First-principles data

| compound | case | functional | Mn–O distance to the 4 nearest O neighbors [angstrom] | Mn–O bond-stretching force constant (4 nearest O neighbours) [eV/Å²] | Mn–O distance (5th to 6th nearest O atoms) [angstrom] | radial spring constant between manganese and the 5th to 6th closest oxygen atoms [eV/Å²] |
|---|---|---|---|---|---|---|
| bixbyite In₂O₃ | substitutional Mn on the In site, In site of C2 symmetry, q = +2, 2 unpaired electrons | GGA-PBEsol | 1.84 | 5.7 | 2.10 | 0.2 |